DFT results

r2SCAN meta-GGA gives AlRhIrMg (F-43m, no. 216) (+2% biaxial strain in the (001) plane) a D(E) averaged from about 0.2 eV below to about 0.2 eV above E_F of 0.253 states/eV per atom, an average electron speed at the Fermi level of 9.716 10⁵ m/s, a strain-induced change in total energy of 12.05 meV/atom and a half-trace of the in-plane stress tensor (compression negative) of 6.903 GPa.